Computed values

Compound & Case & Method & Remark & Result \\
\hline
alpha-quartz SiO2 & complex of substitutional S on the O site and substitutional Zr on the Si site, charge +3, C1 symmetry, local vibrational mode: the only one, mainly a stretch of O-S, in a phonon gap & r2SCAN & its lab check passed, but had no case like this; may lie within the host's longitudinal optical band & harmonic frequency ω 891 1/cm; harmonic wavenumber ω for the ³⁴S-labeled defect (³⁴S replacing its own ³²S) 885 1/cm \\
Ru(0001) surface with a (2×2) overlayer of O in hcp hollows at 0.25 ML coverage & band of the symmetric W-F stretch of F bonded to Ru and W (one mode per cell) at the reacting site after the step WF6 → WF5* + F*, A_cell = 1.0 nm² & PBEsol & such values missed their lab check in r2SCAN+rVV10; the product may have lower forms & harmonic frequency ω 515 1/cm \\
a-Si3N4 with NH2 and NH surface densities of 4.3 and 4.3 nm⁻² & band of the Si-N stretch of NH bonded to Hf and Si (one mode per cell) at the reacting site after the step N-H* + Hf(NMe2)4 → N-Hf(NMe2)3* + HNMe2, A_cell = 1.2 nm² & PBEsol & such values missed their lab check in r2SCAN+rVV10; one small patch, and a learned potential made the glass; the product may have lower forms & harmonic frequency ω 877 1/cm \\
pristine Mo(110) & band of the umbrella of CH3 bonded to N (one mode per cell) at the reacting site after the step NMe2* → MeN=CH2* + H* (earlier: NMe2 is adsorbed alone), A_cell = 1.1 nm² & rev-vdW-DF2 & such values missed their lab check in r2SCAN+rVV10; the product may have lower forms & harmonic frequency ω 1379 1/cm \\
p(2×2) buckled-dimer reconstruction of clean Si(100) & band of the C-H stretch of CH bonded to two C and Hf (5 modes per cell) at the reacting site after the step HfCp(NMe2)3 → Hf(C5H5)(NMe2)2* + NMe2*, A_cell = 1.2 nm² & rev-vdW-DF2 & the product may have lower forms & intensity-weighted harmonic frequency ΣI_iω_i/ΣI_i 3074 1/cm \\
hydroxyl-terminated monoclinic HfO2(-111) with 2.3 terminal and 2.3 bridged OH per nm² & band of the twist of CH2 bonded to C and Ga (mixed with the rock of CH3 bonded to C; the lower in wavenumber of 2 such; one mode per cell) at the reacting site after the step O-H* + GaEt3 → O-GaEt2* + C2H6, A_cell = 1.3 nm² & r2SCAN+rVV10 & such values missed their lab check in r2SCAN+rVV10; the product may have lower forms & harmonic frequency ω 1212 1/cm; harmonic frequency with H replaced by D 946 1/cm \\
OH-terminated amorphous InGaZnO4 (6.9 OH nm⁻²) & band of the Zn-C stretch of CH2 bonded to C and Zn (mixed with the Ga-O stretch of O bonded to Ga, In and Zn; one mode per cell) at the reacting site after the step O-H* + ZnEt2 → O-ZnEt* + C2H6, A_cell = 1.2 nm² & r2SCAN+rVV10 & such values missed their lab check in r2SCAN+rVV10; one small patch, and a learned potential made the glass; noisy force constants; the product may have lower forms & harmonic frequency ω 547 1/cm \\